Calculated properties

SiO2(101) surface (α-cristobalite) bearing 4.9 OH/nm² as single silanols, reaction O-Zr(NEtMe)3* + NH3 → O-Zr(NH2)(NEtMe)2* + HNEtMe (co-reactant's ligand exchange; following O-H* + Zr(NEtMe)4 → O-Zr(NEtMe)3* + HNEtMe; the grafted Zr is bonded to one O and one OH of the surface), periodic surface cell, 1.63 nm² | transition-state theory on ωB97M-V//r2SCAN+rVV10 (remark: r2SCAN+rVV10 missed its lab check on barriers; a lower path may exist; the products lie above the transition state) | log10 of the rate of crossing the barrier in s⁻¹ (from the gas at 1 Torr, per free site, 100 °C) 3.7 | log10 of the rate of crossing the barrier in s⁻¹ (from the gas at 1 Torr, per free site, 200 °C) 3.2 | log10 of the rate of crossing the barrier in s⁻¹ (from the gas at 1 Torr, per free site, 300 °C) 3.0 | log10 of the rate of crossing the barrier in s⁻¹ (from the gas at 1 Torr, per free site, 400 °C) 2.8 | log10 of the rate constant of crossing the barrier in s⁻¹ (from the adsorbed state, 100 °C) 5.3 | log10 of the rate constant of crossing the barrier in s⁻¹ (from the adsorbed state, 200 °C) 6.8
Si(111):H with one H per top Si, etch step (*Si)3SiH + CF2(g) → (*Si)2SiH-CF2-*Si (CF2 inserting into the Si-Si back bond), 1.15 nm^2 surface supercell | transition-state theory on r2SCAN+rVV10 (remark: this method missed its lab check on barriers) | log10 of the rate of crossing the barrier in s⁻¹ (from the gas at 1 Torr, per free site, 25 °C) -5.9 | log10 of the rate of crossing the barrier in s⁻¹ (from the gas at 1 Torr, per free site, 250 °C) -3.0 | log10 of the rate of crossing the barrier in s⁻¹ (from the gas at 1 Torr, per free site, 600 °C) -1.3 | log10 of the rate constant of crossing the barrier in s⁻¹ (from the adsorbed state, 25 °C) 2.4